Computed values

PBEsol on r²SCAN geometries gives Al replacing Zn at the coherent twin interface with (111) twin plane in zinc telluride (ZnTe) in F-43m (a rotation twin, charge +1) (remark: not checked against measurements) a dopant segregation energy at the site closest to the fault plane, taken from the side of the polar fault with the lower dopant energy, negative values meaning segregation is favored of -0.003 eV and a minimum segregation energy over sites near the planar fault, for the side of the polar fault on which the defect has the lower energy, negative if bound to the fault of -0.004 eV.

PBEsol on r²SCAN geometries predicts that the Sb vacancy at the intrinsic stacking fault on (111) in gallium antimonide (GaSb) in F-43m (charge +1) (remark: not checked against measurements) has a dopant segregation energy at the site closest to the fault plane, taken from the side of the polar fault with the lower dopant energy, negative values meaning segregation is favored of -0.075 eV.

r2SCAN gives Ti replacing Cu at the coherent twin interface with (111) twin plane in Cu in Fm-3m (remark: not checked against measurements) a segregation energy at the site closest to the fault plane (negative = bound) of 0.031 eV and a segregation energy at the lowest-energy site near the fault (negative = bound) of -0.011 eV.

RPBE on rescaled rev-vdW-DF2 geometries gives the S_Ni substitutional defect 0.7 Å beneath the Ni-terminated (100) surface of δ-Ni2Si (axes b < a < c, S relaxes off the site) (remark: the same calculation in rev-vdW-DF2 missed its lab check on pure metals; run without spin, though it may be magnetic; metastable, as the impurity lies lower away from the site) a segregation energy E_seg with respect to the same type of site at a depth of 3.8 Å (negative if this site is favoured) of -1.96 eV.

PBEsol on r²SCAN geometries gives Ge_Si at a single Shockley stacking fault (1SSF) of type (4,2) on (0001) in SiC in P6_3mc (6H polytype, Zhdanov numbers counted towards the Si face, charge 0) (remark: not checked against measurements) a segregation energy at the site closest to the fault plane (negative = bound) of 0.020 eV and a segregation energy at the lowest-energy site near the fault (negative = bound) of 0.000 eV.

r2SCAN gives V substituting for Ru at the I1 intrinsic stacking fault on (0001) in Ru in P6_3/mmc (remark: not checked against measurements; the reference site may not be converged) a segregation energy at the site closest to the fault plane (negative = bound) of -0.027 eV and a segregation energy at the lowest-energy site near the fault (negative = bound) of -0.031 eV.

r²SCAN (VASP) gives O_P at the ISF on the (111) plane in indium phosphide (InP) in F-43m (charge +1) (remark: not checked against measurements; uncertain by about 0.005 eV from the potential step across the fault) a dopant segregation energy at the site closest to the fault plane, taken from the side of the polar fault with the lower dopant energy, negative values meaning segregation is favored of 0.006 eV and a minimum segregation energy over sites near the planar fault, for the side of the polar fault on which the defect has the lower energy, negative if bound to the fault of -0.014 eV.

r2SCAN gives Nb-site Cu at the energy barrier top for 1/2[1-11] shear on (110) in Nb in Im-3m (remark: not checked against measurements) a segregation energy at the site closest to the fault plane (negative = bound) of -0.022 eV and a change in fault energy per 1% of sites, estimated for a dilute random solid solution of 3.6 mJ/m².

PBEsol on rescaled r²SCAN geometries (VASP) gives Pb_Ag at the ISF on the (111) plane in Ag in Fm-3m (remark: not checked against measurements) a segregation energy at the site closest to the fault plane (negative = bound) of -0.060 eV.

PBEsol on r²SCAN geometries predicts that Se on W's site at the top of the slip by 1/2[11-1] on (112) in W in Im-3m (remark: not checked against measurements) has a segregation energy at the site closest to the fault plane (negative = bound) of -1.536 eV.

RPBE on rescaled rev-vdW-DF2 geometries gives Pt substituting for one Al atom at a depth of 2.1 Å in Al/Co-terminated CoAl(110) (remark: the same calculation in rev-vdW-DF2 missed its lab check on pure metals; reference state: run without spin, though it may be magnetic) a segregation energy E_seg with respect to the same type of site at a depth of 4.1 Å (negative if this site is favoured) of -0.18 eV.

PBEsol on r²SCAN geometries gives Co on Sc's site at the antiphase boundary on (111) in Al3Sc in Pm-3m (with a shift of 1/2[1-10]) (remark: not checked against measurements; the reference site may not be converged; a lower structure may be missing; this method finds another magnetic state) a segregation energy at the site closest to the fault plane (negative = bound) of -0.554 eV.